DFT results

At the PET-OMAD-S (machine-learned potential) level, orthorhombic Na2CdSiS2Se2 (space group #42) shows a cell volume per atom of 25.8 Å3/atom.